Computed values

Crystal & Space group & Method & Remark & Formation energy [eV/atom] & experiment \\
\hline
Ba2LaO3F & P4/nmm & r2SCAN & - & -3.30 & - \\
ordered Ba0.5Sr0.5PtGe3 & Amm2, No. 38 & HSE06 & - & -0.68 & - \\
Rb2FrI2Br & Cm, No. 8 & r2SCAN+SOC & doubtful: it includes the strain energy of another functional's geometry & -1.90 & - \\
SnAu & Pm-3m, No. 221 & HSE06 & doubtful: it includes the strain energy of another functional's geometry & 0.04 & SnAu (hexagonal, P63/mmc): formation enthalpy = -30.5 kJ/mol (298 K) \\
Ta5Bi & Cmmm & SevenNet-l3i5 (machine-learned potential) & doubtful: it relaxed to a cell whose proportions differ from the given one's by over 8% & 0.22 & - \\
ordered GaTeBr0.5I0.5 & Cm, No. 8 & LDA & - & -0.62 & - \\
Zn2MgSe2Te & P3m1, No. 156 & PET-OMat-S (machine-learned potential) & - & -0.72 & - \\
ordered In0.75Ga0.25Sb0.25As0.75 & P3m1, No. 156 & MS-B86bl & - & -0.17 & - \\